Calculated properties

Task: estimate the rev-vdW-DF2 result for the elementary step CH3CH2I* → CH2CH2I* + H* on CH2CHCHCH2-covered Mo(110) with 1.8 preadsorbed CH2CHCHCH2 per nm² (slab area 1.12 × 10⁻¹⁴ cm² per cell) (remark: this method missed its lab check on clean surfaces' barriers; the layer has a lower arrangement that the search missed; the saddle is mainly another motion than the bond's breaking; further bonds break past the saddle).
Answer: activation energy from the adsorbed reactant 0.12 eV

Q: What does r²SCAN+rVV10//rev-vdW-DF2 give for the reaction HCOOH* → CHOH* + O* on Rh(111) precovered with 1.3 acac per nm² (1.57 nm² cell, acac: acetylacetonate) (remark: the same calculation in rev-vdW-DF2 missed its lab check on clean surfaces' barriers; the barrier may be too high, as the path starts above the reactants' lowest state; the slab's lower magnetic state isn't used)?
A: The activation energy from the adsorbed reactant is 1.06 eV and the reverse activation energy relative to the separately adsorbed products is 1.12 eV.

Q: What does RPBE//rev-vdW-DF2 give for the surface reaction AlH3Cl* → AlH2Cl* + H* over θ-CuAl2(101) (Al/Cu termination)?
A: The activation energy from the adsorbed reactant is 0.29 eV.

Q: What does optB88-vdW//rev-vdW-DF2 give for the elementary step HCOOH* → COOH* + H* on PF3-covered Ir(111) with 2.9 preadsorbed PF3 per nm² (slab area 1.03 × 10⁻¹⁴ cm² per cell) (remark: the same calculation in rev-vdW-DF2 missed its lab check on clean surfaces' barriers)?
A: The activation energy from the adsorbed reactant is 0.66 eV, the reverse activation energy relative to the separately adsorbed products is 1.34 eV and the ΔΔE_TS (covered − clean, each vs. gas phase) is -0.10 eV.

Task: estimate the optB88-vdW//rev-vdW-DF2 result for the reaction Zr(CH3)(Cp)* → Zr(CH3)* + (Cp)* on Al-terminated D023-ZrAl3(110) (remark: the same calculation in rev-vdW-DF2 missed its lab check).
Answer: activation energy from the adsorbed reactant 2.33 eV

Task: estimate the optB88-vdW//rev-vdW-DF2 result for the reaction SiCl4* → SiCl3* + Cl* on Si-terminated CoSi2(111) precovered with 1.3 iPr-amd per nm² (1.49 nm² cell, iPr-amd: N,N'-diisopropylacetamidinate) (remark: the same calculation in rev-vdW-DF2 missed its lab check on clean surfaces' barriers; the saddle is mainly another motion than the bond's breaking).
Answer: activation energy from the adsorbed reactant 0.99 eV and TS energy vs. gas-phase reactant 0.35 eV

Task: estimate the optB88-vdW//rev-vdW-DF2 result for the reaction Ru(Me-amd)2(CO)2* → Ru(Me-amd)2(CO)* + CO* on Ru(10-15) precovered with 1.8 Me-amd per nm² (1.69 nm² cell, Me-amd: N,N'-dimethylacetamidinate) (remark: the same calculation in rev-vdW-DF2 missed its lab check on clean surfaces' barriers).
Answer: activation energy from the adsorbed reactant 0.59 eV

Task: estimate the rev-vdW-DF2 result for the reaction Hf(NH3)Cp2Cl* → Hf(NH2)Cp2Cl* + H* on Hf/N-terminated HfN(100) (remark: this method missed its lab check).
Answer: activation energy from the adsorbed reactant 0.80 eV